First-principles data

C₂₀O₂I₂F₈ in #14
functional: r2SCAN+rVV10
E_f: -0.42 eV/atom